At the PBEsol on HSE06 geometries level, the point defect Co_i in ZB gallium(III) arsenide (charge +1, spin 1, about Td symmetry, nucleus: As with 4 Ga at 2.47 to 2.49 Å and 1 Co at 2.83 Å, 2.83 Å from the atom with the most spin, mean of 6 alike) shows a ⁷⁵As NQCC of 42.8 MHz and a N↑ − N↓ in the atom's Voronoi cell of 0.017 electrons.